First-principles data

Compound; System; Method; Remark; Isotropic hyperfine constant a_iso of ¹³⁹La [MHz]; Axial component T of the ¹³⁹La A-tensor (A∥ = a_iso + 2T) [MHz]
hexagonal La2O3; complex of strontium substituting for lanthanum and yttrium substituting for lanthanum, charge 0, spin 1/2, about C1 symmetry, nucleus: La with 7 O at 2.36 to 2.73 Å, 2.66 Å from the atom with the most spin; PBEsol on HSE06 geometries; "a lower, rearranged state exists; the isotropic part lacks core polarization"; -10.2; -0.69